sodium gold tin telluride NaAuSnTe₂ (space group P2/c)
functional: r2SCAN+rVV10
imaginary part of the interband dielectric function at 3 eV: 16
imaginary part of the interband dielectric function at 5 eV: 6.6

Y-Ni-In compound Y₂Ni₂In (space group Cmmm)
functional: r2SCAN meta-GGA
imaginary part of the interband dielectric function at 3 eV: 12
imaginary part of the interband dielectric function at 5 eV: 6.4

NbVSi₂As₂ (space group P4mm)
functional: r2SCAN meta-GGA
imaginary part of the interband dielectric function at 3 eV: 24
imaginary part of the interband dielectric function at 5 eV: 17

tantalum vanadium carbide TaV₅C₄ (space group C2/m)
functional: r2SCAN meta-GGA
imaginary part of the interband dielectric function at 0.5 eV: 78
imaginary part of the interband dielectric function at 0.75 eV: 46
imaginary part of the interband dielectric function at 1 eV: 35
imaginary part of the interband dielectric function at 1.25 eV: 34
imaginary part of the interband dielectric function at 1.5 eV: 28
imaginary part of the interband dielectric function at 2 eV: 21

Ca2LaYSe4 (space group P2/m)
functional: r2SCAN+rVV10
imaginary part of the interband dielectric function at 3 eV: 0.86
imaginary part of the interband dielectric function at 5 eV: 6.1

Ir (space group P4₂/mnm)
functional: r2SCAN meta-GGA
imaginary part of the interband dielectric function at 0.5 eV: 84
imaginary part of the interband dielectric function at 0.75 eV: 81
imaginary part of the interband dielectric function at 1 eV: 100
imaginary part of the interband dielectric function at 1.25 eV: 86
imaginary part of the interband dielectric function at 1.5 eV: 67
imaginary part of the interband dielectric function at 2 eV: 45

La2MgIn9 (space group P4/mmm)
functional: r2SCAN meta-GGA
imaginary part of the interband dielectric function at 0.5 eV: 103
imaginary part of the interband dielectric function at 0.75 eV: 86
imaginary part of the interband dielectric function at 1 eV: 67
imaginary part of the interband dielectric function at 1.25 eV: 64
imaginary part of the interband dielectric function at 1.5 eV: 47
imaginary part of the interband dielectric function at 2 eV: 22

La-Ag-Ga compound La₄AgGa₁₂ (space group Im3̄m)
functional: r2SCAN meta-GGA
imaginary part of the interband dielectric function at 0.5 eV: 103
imaginary part of the interband dielectric function at 0.75 eV: 73
imaginary part of the interband dielectric function at 1 eV: 51
imaginary part of the interband dielectric function at 1.25 eV: 40
imaginary part of the interband dielectric function at 1.5 eV: 37
imaginary part of the interband dielectric function at 2 eV: 30

Ba2TbReO6 (space group Fm-3m)
functional: r2SCAN meta-GGA
imaginary part of the interband dielectric function at 3 eV: 0.12
imaginary part of the interband dielectric function at 5 eV: 4.7

Pd₆GeBi (space group P4/mmm)
functional: r2SCAN meta-GGA
imaginary part of the interband dielectric function at 3 eV: 13
imaginary part of the interband dielectric function at 5 eV: 7.4

Sc6RhZn5 (space group Cmmm)
functional: r2SCAN meta-GGA
imaginary part of the interband dielectric function at 3 eV: 11
imaginary part of the interband dielectric function at 5 eV: 8.7

Ag-Sn compound Ag₅Sn (space group C2)
functional: r2SCAN meta-GGA
imaginary part of the interband dielectric function at 0.5 eV: 62
imaginary part of the interband dielectric function at 0.75 eV: 92
imaginary part of the interband dielectric function at 1 eV: 59
imaginary part of the interband dielectric function at 1.25 eV: 34
imaginary part of the interband dielectric function at 1.5 eV: 26
imaginary part of the interband dielectric function at 2 eV: 13

copper hafnium tin sulfide CuHfSnS₄ (space group Imma)
functional: r2SCAN meta-GGA
imaginary part of the interband dielectric function at 0.5 eV: 3.8
imaginary part of the interband dielectric function at 0.75 eV: 0.96
imaginary part of the interband dielectric function at 1 eV: 0.86
imaginary part of the interband dielectric function at 1.25 eV: 2.6
imaginary part of the interband dielectric function at 1.5 eV: 5.6
imaginary part of the interband dielectric function at 2 eV: 9.1

Sr-Pd-Ag compound Sr₄PdAg₃ (space group Pmm2)
functional: r2SCAN meta-GGA
imaginary part of the interband dielectric function at 3 eV: 4.7
imaginary part of the interband dielectric function at 5 eV: 2.6

RaSrPdO₂F₂ (space group I4mm)
functional: r2SCAN meta-GGA
imaginary part of the interband dielectric function at 3 eV: 3.1
imaginary part of the interband dielectric function at 5 eV: 2.3

V-Mo-Zn compound V₂MoZn (space group P4/mmm)
functional: r2SCAN meta-GGA
imaginary part of the interband dielectric function at 0.5 eV: 33
imaginary part of the interband dielectric function at 0.75 eV: 37
imaginary part of the interband dielectric function at 1 eV: 61
imaginary part of the interband dielectric function at 1.25 eV: 53
imaginary part of the interband dielectric function at 1.5 eV: 42
imaginary part of the interband dielectric function at 2 eV: 36

Y₈Ge₃Se₄S (space group R3̄m)
functional: r2SCAN meta-GGA
imaginary part of the interband dielectric function at 0.5 eV: 6.6
imaginary part of the interband dielectric function at 0.75 eV: 1.7
imaginary part of the interband dielectric function at 1 eV: 3.2
imaginary part of the interband dielectric function at 1.25 eV: 5.5
imaginary part of the interband dielectric function at 1.5 eV: 7.2
imaginary part of the interband dielectric function at 2 eV: 8.6

Ba-Mg-Au compound Ba₂Mg₆Au₃ (space group P6̄2m)
functional: r2SCAN meta-GGA
imaginary part of the interband dielectric function at 0.5 eV: 98
imaginary part of the interband dielectric function at 0.75 eV: 60
imaginary part of the interband dielectric function at 1 eV: 39
imaginary part of the interband dielectric function at 1.25 eV: 33
imaginary part of the interband dielectric function at 1.5 eV: 19
imaginary part of the interband dielectric function at 2 eV: 8.7

Sc-Cu-Au compound Sc₂CuAu (space group P4/mmm)
functional: r2SCAN meta-GGA
imaginary part of the interband dielectric function at 0.5 eV: 74
imaginary part of the interband dielectric function at 0.75 eV: 26
imaginary part of the interband dielectric function at 1 eV: 13
imaginary part of the interband dielectric function at 1.25 eV: 7.5
imaginary part of the interband dielectric function at 1.5 eV: 7.3
imaginary part of the interband dielectric function at 2 eV: 6.4

nickel palladium telluride NiPdTe (space group Pnma)
functional: r2SCAN meta-GGA
imaginary part of the interband dielectric function at 0.5 eV: 56
imaginary part of the interband dielectric function at 0.75 eV: 40
imaginary part of the interband dielectric function at 1 eV: 39
imaginary part of the interband dielectric function at 1.25 eV: 33
imaginary part of the interband dielectric function at 1.5 eV: 25
imaginary part of the interband dielectric function at 2 eV: 15

yttrium palladium silicide YPd₄Si₂ (space group P4₂/mnm)
functional: r2SCAN meta-GGA
imaginary part of the interband dielectric function at 0.5 eV: 67
imaginary part of the interband dielectric function at 0.75 eV: 54
imaginary part of the interband dielectric function at 1 eV: 36
imaginary part of the interband dielectric function at 1.25 eV: 26
imaginary part of the interband dielectric function at 1.5 eV: 28
imaginary part of the interband dielectric function at 2 eV: 13

HfZr2As3 (space group Immm)
functional: r2SCAN meta-GGA
imaginary part of the interband dielectric function at 0.5 eV: 77
imaginary part of the interband dielectric function at 0.75 eV: 19
imaginary part of the interband dielectric function at 1 eV: 12
imaginary part of the interband dielectric function at 1.25 eV: 9.0
imaginary part of the interband dielectric function at 1.5 eV: 8.2
imaginary part of the interband dielectric function at 2 eV: 9.3

scandium hafnium platinum germanide ScHfPt₄Ge₂ (space group Amm2)
functional: r2SCAN meta-GGA
imaginary part of the interband dielectric function at 3 eV: 16
imaginary part of the interband dielectric function at 5 eV: 9.9

Cr-Mn-Co-Ga compound CrMnCoGa (space group F4̄3m)
functional: r2SCAN meta-GGA
imaginary part of the interband dielectric function at 0.5 eV: 14
imaginary part of the interband dielectric function at 0.75 eV: 4.2
imaginary part of the interband dielectric function at 1 eV: 5.6
imaginary part of the interband dielectric function at 1.25 eV: 11
imaginary part of the interband dielectric function at 1.5 eV: 16
imaginary part of the interband dielectric function at 2 eV: 17

MgFe2Rh4Al (space group P4/mmm)
functional: r2SCAN meta-GGA
imaginary part of the interband dielectric function at 0.5 eV: 7.8
imaginary part of the interband dielectric function at 0.75 eV: 11
imaginary part of the interband dielectric function at 1 eV: 17
imaginary part of the interband dielectric function at 1.25 eV: 27
imaginary part of the interband dielectric function at 1.5 eV: 36
imaginary part of the interband dielectric function at 2 eV: 32

Ba-Pd-Zn compound BaPdZn₃ (space group Pm3̄m)
functional: r2SCAN meta-GGA
imaginary part of the interband dielectric function at 3 eV: 9.8
imaginary part of the interband dielectric function at 5 eV: 5.1

Ti8CN4 (space group P-4m2)
functional: r2SCAN meta-GGA
imaginary part of the interband dielectric function at 3 eV: 12
imaginary part of the interband dielectric function at 5 eV: 8.6

Y-Ni-Al compound Y₃Ni₃Al₈ (space group C2/m)
functional: r2SCAN meta-GGA
imaginary part of the interband dielectric function at 3 eV: 17
imaginary part of the interband dielectric function at 5 eV: 8.5

Hf-Zr-Au compound HfZrAu (space group I4mm)
functional: r2SCAN meta-GGA
imaginary part of the interband dielectric function at 3 eV: 17
imaginary part of the interband dielectric function at 5 eV: 9.4

Y4Ir2Ga (space group R-3m)
functional: r2SCAN meta-GGA
imaginary part of the interband dielectric function at 0.5 eV: 47
imaginary part of the interband dielectric function at 0.75 eV: 37
imaginary part of the interband dielectric function at 1 eV: 28
imaginary part of the interband dielectric function at 1.25 eV: 23
imaginary part of the interband dielectric function at 1.5 eV: 18
imaginary part of the interband dielectric function at 2 eV: 11

Sr₂CaGeN (space group P4/mmm)
functional: r2SCAN+rVV10
imaginary part of the interband dielectric function at 0.5 eV: 15
imaginary part of the interband dielectric function at 0.75 eV: 18
imaginary part of the interband dielectric function at 1 eV: 9.0
imaginary part of the interband dielectric function at 1.25 eV: 3.6
imaginary part of the interband dielectric function at 1.5 eV: 2.2
imaginary part of the interband dielectric function at 2 eV: 1.6

nickel zinc boride Ni₆ZnB₃ (space group Cmc2₁)
functional: r2SCAN meta-GGA
imaginary part of the interband dielectric function at 0.5 eV: 110
imaginary part of the interband dielectric function at 0.75 eV: 55
imaginary part of the interband dielectric function at 1 eV: 37
imaginary part of the interband dielectric function at 1.25 eV: 28
imaginary part of the interband dielectric function at 1.5 eV: 24
imaginary part of the interband dielectric function at 2 eV: 18